Computed values

We ran DFT-r2SCAN on a Ga atom (bonded to 5 O; 3.97 Å from the defect) at interstitial H (charge +1; as a hydroxyl; nearest metals Zn at 2.4 Å, Ga at 2.6 Å, Ga at 2.6 Å, Zn at 2.8 Å and Zn at 2.8 Å) in amorphous gallium zinc oxide with an atomic Ga:Zn ratio of 5:1 (remark: not checked against measurements; a learned potential made the glass; without the cell's charged background, about 0.2 eV higher per unit of positive charge; with the core hole its sign may differ) and found that its initial-state Ga 1s binding-energy shift (relative to its element's mean in the defect-free film) is -0.01 eV and its initial-state Ga 1s binding-energy shift (relative to the same atom without the defect) is -0.02 eV.